Ag$_2$BeSiS$_4$ (P1, triclinic)
functional: ωB97X
remark: doubtful: it includes the strain energy of another functional's geometry
energy relative to the I-4 order: 39.88 meV/atom

Ga$_2$ZnPo$_4$ (Fmm2, orthorhombic)
functional: DFT (PBEsol)
energy relative to the I-4 order: 4.088 meV/atom

Cu$_2$BeGeS$_4$ (Fmm2, orthorhombic)
functional: SevenNet-0 (machine-learned potential)
energy relative to the I-4 order: 11.20 meV/atom

SnCd$_2$GeP$_4$ (Aem2, orthorhombic)
functional: SG4
energy relative to the I-4 order: 27.15 meV/atom

SnHg$_2$SiP$_4$ (Aem2, orthorhombic)
functional: hybrid DFT (HSE06)
remark: doubtful: it includes the strain energy of another functional's geometry
energy relative to the I-4 order: 27.75 meV/atom

CuHg2GaSe4 (Ama2)
functional: DFT (r2SCAN)
energy relative to the I-4 order: 10.38 meV/atom

CdMgGe$_2$As$_4$ (P1, triclinic)
functional: r2SCAN+D3(BJ)
remark: doubtful: it includes the strain energy of another functional's geometry
energy relative to the I-4 order: 0.368 meV/atom

SnZrLaKO$_6$ (P$\bar{4}$2c, tetragonal)
functional: hybrid DFT (HSE06)
remark: doubtful: it includes the strain energy of another functional's geometry
energy relative to the I-4 order: 8.623 meV/atom

Sn$_2$ZnMgAs$_4$ (Aem2, orthorhombic)
functional: DFT (PBEsol)
energy relative to the I-4 order: 21.13 meV/atom

SnAg$_2$MgTe$_4$ (Aem2, orthorhombic)
functional: DFT (PBEsol)
energy relative to the I-4 order: 4.665 meV/atom

In$_2$AgLiSe$_4$ (Aem2, orthorhombic)
functional: sX-LDA
remark: doubtful: it includes the strain energy of another functional's geometry
energy relative to the I-4 order: 44.95 meV/atom

CdMgSi$_2$As$_4$ (Fmm2, orthorhombic)
functional: DFT (r2SCAN)
energy relative to the I-4 order: 91.56 meV/atom

BeAg2GeSe4 (Fmm2)
functional: DFT (r2SCAN)
energy relative to the I-4 order: 57.16 meV/atom

InGa2AlSb4 (Fmm2)
functional: DFT (LDA)
energy relative to the I-4 order: 2.294 meV/atom

Cd$_2$GeSe$_4$ (Fmm2, orthorhombic)
functional: PBEsol+D3(BJ)
remark: doubtful: it includes the strain energy of another functional's geometry
energy relative to the I-4 order: 34.33 meV/atom

Hg$_2$SiTe$_4$ (P1, triclinic)
functional: DFT (LDA)
remark: doubtful: it includes the strain energy of another functional's geometry
energy relative to the I-4 order: 70.70 meV/atom